First-principles data

transition-state theory on optB88-vdW//r2SCAN+rVV10 predicts that MoO2Cl2 adsorbed on a full inhibitor layer of benzenethiol (bound by PhSH + NH2* → C6H5S* + NH3; 3.4 per nm²) on NH<sub>2</sub>/NH-terminated amorphous Si<sub>3</sub>N<sub>4</sub> (4.3 NH<sub>2</sub>/nm², 4.3 NH/nm²) (1.16 nm² cell, gas at 10 Pa) (remark: not checked against measurements; one patch of a glass that a learned potential made; the slab has a lower form; with estimated vibrations) has a log10 θ<sub>eq</sub> of the intact molecule at 400 °C, neglecting reactions of -8.7.

CCSD(T)//ωB97X-D3(BJ) gives gaseous SnBrI (name: bromoiodotin) (remark: not checked against measurements) an ionization energy without geometry relaxation of 9.21 eV, an adiabatic ionisation energy of 9.08 eV and an adiabatic electron affinity (AEA) of 1.82 eV.

HSE06 hybrid DFT gives substitutional N at the O site in low-density amorphous InGaZnO<sub>4</sub> (ρ = 4.75 g/cm³) (at an O site originally bonded to Ga at 1.86 Å, Zn at 1.96 Å, Zn at 2.00 Å, Zn at 2.07 Å, Fermi level at the conduction band minimum, against ½N2 and ½O2) (remark: a learned potential made the glass; not checked against measurements, and a related check on crystals missed; one site in one model) a formation energy in charge state +1 of 6.48 eV and a formation energy in charge state -1 of 3.95 eV.

DFT (PBEsol) predicts that P at the coincidence-site-lattice (CSL) interface of Cu(111) and trigonal Ta<sub>2</sub>N(0001) with Ta termination (one solute atom per 0.72 nm², matched at 13:9 surface cells, rotated by 13.9°, Ta2N strained by -1.2% and -1.2%) (remark: the same calculation in r2SCAN missed its lab check; an idealized interface, with no sites tried inside the Ta2N; the conductor would break within itself first) has a free-surface minus interface segregation energy per solute atom (Rice-Wang, negative = embrittling), with the solute on the Cu fracture surface of 0.00 eV.

optB88-vdW//r2SCAN+rVV10 gives H2 adsorbed on amorphous TiO2 with 4.1 OH per nm², carrying the product of O-H* + Ru(PhEt)(Et-chd) → O-Ru(PhEt)(Et-chd·H)* (1.46 nm² cell) (remark: not checked against measurements; one patch of a glass that a learned potential made; the precursor's own reaction is doubtful) a non-dissociative adsorption energy (negative if bound) of -0.13 eV.

ωB97M-V//ωB97X-D3(BJ) gives gaseous ZrCl2(OSiH3) (name: dichloro(siloxo)zirconium) (remark: not checked against measurements) an adiabatic ionisation energy of 7.31 eV.

r2SCAN on r2SCAN+rVV10 geometries predicts that an O atom (bonded to H and O, and to Ta of the surface) of intact adsorbed H2O2 on distorted cubic TaN(100) without adsorbates (coverage 0.65 per nm²) (remark: the thin slab distorts; the surface is metastable, as it has a lower form; at best metastable, as a reacted form is lower) has a ground-state q<sub>Bader</sub>(O) of -0.73 e, a Bader charge of O with the core hole (hole charge included) of -0.62 e and an increase in the adsorbate's Bader electron population with the core hole (an overestimate of the charge transfer) of 0.93.

PBE0-D3(BJ)//ωB97X-D3(BJ) predicts that dissociative electron attachment to gas-phase H<sub>3</sub>PO<sub>4</sub> yielding HOPO<sub>2</sub>OH⁻ + H (parent molecule: phosphoric acid) (remark: not checked against measurements) has a thermochemical reaction threshold ΔE(0 K) of 0.63 eV.

r2SCAN+rVV10 gives wurtzite Al0.75Sc0.25N with Ga on 16.7% of the cation sites ((0001) film at +2% biaxial strain, one quasi-random Al28Sc12Ga8N48 cell, uniform polarization reversal through the layered hexagonal structure) a P<sub>s</sub> = ΔP/2 along the c axis of 107.3 μC/cm2, an average anion displacement during polarization switching, measured against the cations of 1.012 Å and an effective charge of an anion over its travel of -3.07 e.

rev-vdW-DF2//r2SCAN+rVV10 predicts that the reaction O-[C3H9Si]* + MoOCl4 → O-MoCl4(O[C3H9Si])* at a full inhibitor layer of (dimethylamino)trimethylsilane (bound by SiMe3(NMe2) + H* → SiC3H9* + C2H7N; 2.7 per nm²) on a-Al<sub>2</sub>O<sub>3</sub> with a surface OH coverage of 7.2 per nm² (1.11 nm² cell) (remark: not checked against measurements; one patch of a glass that a learned potential made; the slab has a lower form) has a reaction energy to the adsorbed products, relative to the separated reactants of -0.80 eV.

DFT (PBEsol) predicts that t-Hf<sub>0.5</sub>Zr<sub>0.5</sub>O<sub>2</sub>:Ba (P42/nmc) with 6.25% Ba on the cation sublattice and 3.12% charge-compensating V_O on the O sublattice (clamped to the polar phase's (111) plane at -2% biaxial strain, in its own lowest orientation, one quasi-random Hf15Zr15Ba2O62 cell) (remark: not checked against measurements; the tetragonal cell is distorted, and is tetragonal only on average) has a shortest cell edge in the pseudocubic setting of 5.100 Å, an intermediate pseudo-cubic cell parameter of 5.113 Å and a largest pseudocubic lattice parameter of 5.200 Å.

HSE06-D3(BJ)//r2SCAN+rVV10 with a CCSD(T) cluster correction predicts that the etch step (*Si)GeH2(OH) + HCl(g) → *SiH + GeH2Cl(OH)(g) (HCl breaking the last Ge-Si back bond) on H-Si(111) surface with each top Si atom singly terminated (1.15 nm² cell) (remark: not checked against measurements) has a reactant adsorption energy (negative if bound) of -0.36 eV, an energy of the separated products relative to the separated reactants of -0.26 eV, an E(adsorbed products) − E(separated reactants) of -0.54 eV and an E<sub>des</sub> of the gaseous product of 0.27 eV.